Computed values

We ran r2SCAN+rVV10 on Pa3Al (I4/mmm) and found that its interfacial adhesion work W_adh with Al(001) at the r²SCAN+rVV10 level is 2.86 J/m² and its wetting ratio W_ad/2γ with Al(001) (r²SCAN+rVV10) is 1.168.